Within PET-MAD-S 1.6 (machine-learned potential), Cd2HgF6 (cadmium mercury fluoride) in Immm is found to have a bulk modulus of 109 GPa.
SrCaMg2O8 (strontium calcium magnesium oxide) in P-1 was studied in PBEsol, where its bulk modulus equals 108 GPa.
Within WC, rock salt YN is found to have a bulk modulus of 171 GPa.
Within MACE-MPA-0 (machine-learned potential), YPtZn in I4mm is found to have a bulk modulus of 92 GPa.